## InGaZnO4 (amorphous, low density, 5.24 g/cm³), O atom (bonded to 1 In and 2 Ga; 3.44 Å from the defect) at an O vacancy (charge 0; the missing O was bonded to 2 Ga and 1 Zn; nearest metals Zn at 1.5 Å, Ga at 1.5 Å, Ga at 2.6 Å, In at 3.3 Å and In at 3.8 Å)
DFT (r2SCAN) results
remark: not checked against measurements; a learned potential made the glass; includes a lasting rearrangement of the glass; with the core hole its sign may differ
initial-state contribution to the O 1s binding energy shift from the average over O atoms in the defect-free film: 0.13 eV
initial-state O 1s core-level shift (CLS) from the same atom's binding energy in the pristine structure: 0.05 eV